compound; space group; theory; largest spin moment within a sphere [μB]
LiTlMnCl6; P312, trigonal; r2SCAN+U+rVV10; 4.45